* FeNb4S8 (C2/m): r²SCAN+rVV10 energy per unit area required to peel a layer from the bulk 27.1 meV/Å², exfoliation energy 40 meV per atom, single-layer electronic density of states at the Fermi energy 0.37 per eV per atom, work function of the layer 6.18 eV, layer thickness between outermost atomic planes 9.19 Å